DFT results

| Formula | Space group | Case | Theory | Lowest Γ-point phonon frequency excluding acoustic modes (imaginary reported as negative) [cm-1] |
|---|---|---|---|---|
| Zr4Si2CN | P-3m1 | using the Ti4Si2CN cell parameters | HISS | 127.0 |